DFT results

The (210) surface of Ba2ZrS4 [I4/mmm] was studied in r2SCAN+rVV10, where its surface energy equals 0.68 J/m².

The (11-20) surface of AuZn3 [P63/mmc] was studied in DFT (r2SCAN), where its E_vac − EF equals 4.36 eV.

CaBiMgTaO6 [Pc] was studied in hybrid DFT (HSE06), where its ΔHf equals -2.55 eV per atom.

Ruddlesden-Popper Al2La2SrO7 [#139] was studied in DFT (r2SCAN) (remark: without LO-TO splitting), where its highest phonon wavenumber at q = 0 (without LO–TO splitting) equals 759 cm⁻¹.

Within r2SCAN+rVV10, Hg4MnTe4S [I-4] is found to have a highest magnetic moment on any atom of 4.31 μ_B, a net magnetization of 0.00 T and a ferromagnetic stabilization energy relative to the lowest competing magnetic order of -15 meV per magnetic atom.

the Zr3GaN4(110) surface [#221] was studied in r2SCAN+rVV10, where its E_vac − EF equals 2.65 eV.

Within DFT (r2SCAN), CuGd2BaO5 [#62] is found to have a net magnetization of 0.00 Bohr magnetons per atom.

Within DFT-PBEsol, Ir3Si2 [#164] is found to have an average volume per atom of 14.0 Å³ per atom.

The (120) surface of Ni3B [Pnma] (no spin) was studied in r2SCAN+rVV10, where its surface energy equals 3.09 J/m².

Y3C [Immm] was studied in r2SCAN+rVV10, where its theoretical density equals 4.49 g/cc, its energy relative to the most stable decomposition products equals 51 meV per atom, its crystal binding energy relative to isolated atoms equals 5.46 eV per atom and its density of states at the Fermi level equals 0.65 per eV per atom.

Within HSE06+D3, K2LiAlP2 [Ibam] is found to have a calculated smallest valence-to-conduction band separation at the same k-point of 3.17 eV, a theoretical density of 2.27 g/cc and an energy relative to the most stable decomposition products of -84 meV per atom.

Interstitial N in CoGaSn [F-43m] was studied in DFT (r2SCAN), where its binding energy of a single interstitial N atom equals -1.33 eV, its volume change on inserting one N atom equals 15.4 Å³ and its total magnetic moment of the cell with one extra N atom relative to the pristine cell equals 1.05 μ_B.